| Crystal | Symmetry | Method | Tellurium electric field gradient (V_zz) [×10²¹ V/m²] | Te quadrupolar asymmetry parameter η_Q |
|---|---|---|---|---|
| Ag2ZnSiTe4 | I-4 | r2SCAN+rVV10 | 40.5 | 0.36 |